Computed values

Ba$_{3}$ZnON$_{2}$ (P4/mmm) by DFT-r2SCAN => % change in a per 1% change in cell volume 0.41, Δc/c (%) per 1% ΔV/V 0.19
MgZrN2 (I41/amd) by DFT-r2SCAN => % change in a per 1% change in cell volume 0.24, Δc/c (%) per 1% ΔV/V 0.52
NaMgH3 (Pnma) by DFT-r2SCAN => % change in a per 1% change in cell volume 0.33, axial strain ε$_{b}$ (%) at a volume strain of 1% 0.34, Δc/c (%) per 1% ΔV/V 0.33
ilmenite-type ZnSnO3 (R-3) by DFT-r2SCAN => % change in a per 1% change in cell volume 0.25, Δc/c (%) per 1% ΔV/V 0.51
strontium magnesium molybdate (I4/m) by DFT-r2SCAN => % change in a per 1% change in cell volume 0.35, Δc/c (%) per 1% ΔV/V 0.30
CsNa3Li12Ge4O16 (I4/m) by DFT-r2SCAN => % change in a per 1% change in cell volume 0.36, Δc/c (%) per 1% ΔV/V 0.28
Co$_{5}$GaAl$_{4}$ (P4/mmm) by DFT-r2SCAN => % change in a per 1% change in cell volume 0.35, Δc/c (%) per 1% ΔV/V 0.29
BaPd$_{2}$S$_{4}$ (P2$_{1}$/m) by DFT-r2SCAN => % change in a per 1% change in cell volume 0.23, axial strain ε$_{b}$ (%) at a volume strain of 1% 0.29, Δc/c (%) per 1% ΔV/V 0.37
LaIr$_{2}$B$_{2}$ (Fddd) by DFT-r2SCAN => % change in a per 1% change in cell volume 0.39, axial strain ε$_{b}$ (%) at a volume strain of 1% 0.28, Δc/c (%) per 1% ΔV/V 0.33
Sc$_{4}$Te$_{5}$S (C2/m) by r2SCAN+rVV10 => % change in a per 1% change in cell volume 0.26, axial strain ε$_{b}$ (%) at a volume strain of 1% 0.33, Δc/c (%) per 1% ΔV/V 0.40
strontium orthogermanate (Fddd) by DFT-r2SCAN => % change in a per 1% change in cell volume 0.32, axial strain ε$_{b}$ (%) at a volume strain of 1% 0.44, Δc/c (%) per 1% ΔV/V 0.23
TiCr2AlC2 (P63/mmc) by DFT-r2SCAN => % change in a per 1% change in cell volume 0.34, Δc/c (%) per 1% ΔV/V 0.33
FeCoAs (P$\bar{6}$2m) by DFT-r2SCAN (remark: In frozen waves, with the same functional and other k-points, the mode nearest to the one at 20 cm⁻¹ lies at 40, so that frequency is doubtful) => % change in a per 1% change in cell volume 0.33, Δc/c (%) per 1% ΔV/V 0.34
Tb2OSeF2 (P63/m) by DFT-r2SCAN => % change in a per 1% change in cell volume 0.38, Δc/c (%) per 1% ΔV/V 0.23
Ba$_{3}$MgPt$_{2}$O$_{9}$ (P6$_{3}$/mmc) by DFT-r2SCAN => % change in a per 1% change in cell volume 0.34, Δc/c (%) per 1% ΔV/V 0.32
Zn$_{2}$Fe$_{3}$RhO$_{8}$ (R$\bar{3}$m) by r2SCAN+U => % change in a per 1% change in cell volume 0.33, Δc/c (%) per 1% ΔV/V 0.34
γ-molybdenum monocarbide (P$\bar{6}$m2) by DFT-r2SCAN => % change in a per 1% change in cell volume 0.37, Δc/c (%) per 1% ΔV/V 0.27
Ba8HfTi7O24 (I4mm) by DFT-r2SCAN => % change in a per 1% change in cell volume 0.15, Δc/c (%) per 1% ΔV/V 0.70
Ba4B2ON4 (Cmce) by DFT-r2SCAN => % change in a per 1% change in cell volume 0.30, axial strain ε$_{b}$ (%) at a volume strain of 1% 0.35, Δc/c (%) per 1% ΔV/V 0.35
MnSe$_{2}$O$_{5}$ (C2/c) by r2SCAN+U => % change in a per 1% change in cell volume 0.20, axial strain ε$_{b}$ (%) at a volume strain of 1% 0.09, Δc/c (%) per 1% ΔV/V 0.58
ScPtP (Pnma) by DFT-r2SCAN => % change in a per 1% change in cell volume 0.69, axial strain ε$_{b}$ (%) at a volume strain of 1% 0.15, Δc/c (%) per 1% ΔV/V 0.16
orthorhombic calcium metatantalate by DFT-r2SCAN => % change in a per 1% change in cell volume 0.30, axial strain ε$_{b}$ (%) at a volume strain of 1% 0.27, Δc/c (%) per 1% ΔV/V 0.43
Cu2ZnSiS4 (Pmn21) by DFT-r2SCAN => % change in a per 1% change in cell volume 0.36, axial strain ε$_{b}$ (%) at a volume strain of 1% 0.36, Δc/c (%) per 1% ΔV/V 0.28
Hf$_{5}$Al$_{3}$N (P6$_{3}$/mcm) by DFT-r2SCAN => % change in a per 1% change in cell volume 0.33, Δc/c (%) per 1% ΔV/V 0.35
Ag$_{2}$ZnGeTe$_{4}$ (I$\bar{4}$) by r2SCAN+rVV10 => % change in a per 1% change in cell volume 0.31, Δc/c (%) per 1% ΔV/V 0.38
Ba$_{8}$ZrTi$_{7}$O$_{24}$ (I4mm) by DFT-r2SCAN => % change in a per 1% change in cell volume 0.14, Δc/c (%) per 1% ΔV/V 0.71
YMgIn (P$\bar{6}$2m) by DFT-r2SCAN => % change in a per 1% change in cell volume 0.36, Δc/c (%) per 1% ΔV/V 0.28
CaP$_{2}$N$_{4}$ (Cc) by DFT-r2SCAN => % change in a per 1% change in cell volume 0.49, axial strain ε$_{b}$ (%) at a volume strain of 1% 0.50, Δc/c (%) per 1% ΔV/V 0.28
Ti$_{2}$PbC MAX phase by DFT-r2SCAN => % change in a per 1% change in cell volume 0.30, Δc/c (%) per 1% ΔV/V 0.40
hexagonal Mn$_{5}$Si$_{3}$ by DFT-r2SCAN => % change in a per 1% change in cell volume 0.32, Δc/c (%) per 1% ΔV/V 0.36
Gd3ZnAlS7 (P63) by DFT-r2SCAN => % change in a per 1% change in cell volume 0.31, Δc/c (%) per 1% ΔV/V 0.38
β-Si3N4 (P63/m) by DFT-r2SCAN => % change in a per 1% change in cell volume 0.34, Δc/c (%) per 1% ΔV/V 0.31